Simulation summary

1. SrGeRuO<sub>5</sub> (C2/c): r²SCAN net magnetic moment μ 0.00 μB per atom
2. SrCaMg<sub>2</sub>Si<sub>2</sub> (Pmc2<sub>1</sub>): HSE06 calculated E<sub>gap</sub> 0.28 eV
3. KAc5Bi4S2 (P-3m1): optB86b-vdW net magnetic moment μ 0.00 μB per atom
4. AgBI<sub>4</sub> (P-42c): HSE06 calculated E<sub>gap</sub> 3.55 eV
5. LiNiMn<sub>2</sub>F<sub>7</sub> (P-1): r²SCAN+U E<sub>f</sub> -2.79 eV/atom
6. Na<sub>4</sub>NpO<sub>5</sub> (I4/m): r²SCAN largest local moment 0.99 Bohr magnetons, spontaneous magnetization 0.00 T, energy of the lowest non-ferromagnetic order relative to the ferromagnetic state -3 meV per magnetic atom
7. LiMnO(SO<sub>4</sub>) (P-1): r²SCAN+U volume per atom 10.8 A^3/atom
8. NaAu<sub>3</sub> (P3m1): r²SCAN rigidity modulus 30 GPa, Young modulus 80 GPa
9. ilmenite-type NaMgCl<sub>3</sub>: PBE E<sub>f</sub> -1.88 eV/atom
10. YCrN<sub>2</sub> (R-3m): r²SCAN+rVV10 largest local moment 2.40 Bohr magnetons, spontaneous magnetization 0.00 T, energy of the lowest non-ferromagnetic order relative to the ferromagnetic state -87.7 meV per magnetic atom
11. Sc<sub>2</sub>SnF<sub>8</sub> (P4/nmm): r²SCAN+rVV10 calculated E<sub>g</sub>^dir 4.71 eV
12. WGa4 (Im-3m): r²SCAN rigidity modulus 72 GPa, Young modulus 176 GPa